Calculated properties

[r2SCAN+rVV10] clean (010) face of orthorhombic NiSi (Pnma, shortest axis b), Cl atom (bonded to Ge, and to Ni of the surface; one of 2 alike) of intact adsorbed GeCl4, adsorbate coverage of 0.89 per nm² (remark: the thin slab distorts; the surface is metastable, as it has a lower form; partly dissociated, with a bond stretched by over 18%; at best metastable, as a reacted form is lower): length of the Cl–Ge bond = 2.55 Å, chlorine–nickel bond distance to the surface = 2.30 Å, Δz above the uppermost heavy atom of the adsorbate-free surface = 2.1 Å